Calculated properties

Compound	Space group	Method	Atomic volume [Å³ per atom]
Zr8TiO	C2/m	DFT (r2SCAN)	21